Computed values

r²SCAN+rVV10 gives Ag₃AsSe₄ (No. 31) a formation energy from the elements of -0.1 eV/atom.
r²SCAN predicts that Pd₅B (No. 14) has a formation energy from the elements of -0.2 eV/atom.
HSE06+D3 gives CuAlSi₂P₄ (No. 82) a formation energy from the elements of -0.4 eV/atom.
r²SCAN gives CuSi2N3 (Cmc21) a formation energy from the elements of -0.9 eV/atom.
In experiments on ThP (Fm-3m), the formation enthalpy is -83.2 kcal/mol (single crystal, 298 K). r²SCAN gives NaCl-type thorium monophosphide a formation energy from the elements of -1.7 eV/atom.
r²SCAN gives SrNb₈O₁₄ (No. 55) a formation energy from the elements of -2.8 eV/atom.
r²SCAN gives MgTi₃C₂N₂ (No. 194) (spin-restricted) a formation energy from the elements of -1.2 eV/atom.
r²SCAN gives Nb₅Ni₆Sn₆ (No. 8) a formation energy from the elements of -0.3 eV/atom.